Calculated properties

When tetragonal Fe4HfSi3 (space group No. 123) (ε_biax = -3% in the (001) plane) is calculated with PBEsol, the strain energy E_s is 28.22 meV atom⁻¹ and the avg. in-plane stress (+ = tension) is -12.74 GPa. We ran LDA on orthorhombic Cs4Au2BiSb (space group No. 38) and found that its harmonic mean of the directional hole effective masses is 1.079 m_e. When rhombohedral Cd3ZnSTe3 (space group No. 160) (+3% biaxial strain parallel to (11-20), zero out-of-plane strain) is calculated with HSE06, the calculated E_g (direct) is 0.931 eV, the strain energy E_s is 17.13 meV atom⁻¹ and the avg. in-plane stress (+ = tension) is 2.750 GPa. We ran r2SCAN on trigonal ScAlWO6 (space group No. 149) (remark: doubtful: two programs disagree under PBEsol) and found that its κ_l,avg (300 K) is 6.953 W/m-K, its lattice contribution to the thermal conductivity normal to the c axis at room temperature is 7.013 W/m-K and its mean phonon thermal conductivity κ_ph at room temperature, excluding phonon-isotope scattering is 6.973 W/m-K. We ran DD-PBE0 on HfTiSi2O8 (space group C222) and found that its calculated energy band gap is 4.76 eV. We ran r2SCAN on cubic Nb6PtAu (space group No. 200) and found that its ρ_calc is 11.27 g cm⁻³, its average distance from each atom to its closest neighbor is 2.640 Å, its unit-cell parameter a is 5.191 Å, its mean interatomic distance between platinum and its 12 nearest neighbouring atoms is 2.892 Å and its mean interatomic distance between gold and its 12 nearest neighbouring atoms is 2.912 Å. When AuAgIn4 (space group P4/mmm) is calculated with HSE06, the electronic DOS in a window of about ±0.4 eV centered on the Fermi energy is 0.299 states/eV per atom and the maximum zone-centre vibrational frequency of the computational cell is 151.1 1/cm. We ran PBEsol on monoclinic LaLuY2O6 (space group No. 6) and found that its S-wave velocity of the polycrystalline material is 2.465 km s⁻¹ and its elastic Debye temperature θ_D is 344.9 K. When InS (orthorhombic, Pnnm) is measured, the band gap is 1.9 eV. When rhombohedral indium monosulfide (space group No. 166) is calculated with TASK, the calculated energy band gap is 1.91 eV. We ran PBEsol on monoclinic AlB5Sb5As (space group No. 6) and found that its atomic volume is 18.7 Å^3/atom. When hexagonal TiPt2Ga (space group No. 194) is calculated with PBEsol, the elastic stiffness c33 is 336.8 GPa, the elastic stiffness c44 is 34.39 GPa, the Poisson's ratio ν_H in the Hill approximation is 0.367, the polycrystalline longitudinal elastic wave velocity v_l is 4.584 km s⁻¹, the S-wave velocity of the polycrystalline material is 2.100 km s⁻¹ and the elastic Debye temperature θ_D is 280.9 K. When orthorhombic Li2MgCdBiSb (space group No. 25) (+1.8% shear, axes [001] and [100]) is calculated with AM05, the calculated energy band gap is 0.25 eV. We ran SCAN on rhombohedral Cu2HfBr6 (space group No. 148) and found that its calculated energy band gap is 1.77 eV. We ran PBEsol on HfZrV10 (space group C2/m) (+1.6% biaxial strain in the (001) plane) and found that its atomic volume is 14.5 Å^3/atom. We ran PET-OMat-S (machine-learned potential) on Hf3MoZr2C2N4 (space group Amm2) and found that its shear modulus (VRH average) is 150.9 GPa, its Young's modulus E in the Hill approximation is 376.3 GPa, its maximum zone-centre vibrational frequency of the computational cell is 631.8 1/cm, its Poisson's ratio ν_H in the Hill approximation is 0.247, its polycrystalline longitudinal elastic wave velocity v_l is 6.565 km s⁻¹ and its S-wave velocity of the polycrystalline material is 3.808 km s⁻¹. We ran LAK on tetragonal NiCu4Al5 (space group No. 123) and found that its electronic DOS in a window of about ±0.2 eV centered on the Fermi energy is 0.196 states/eV per atom.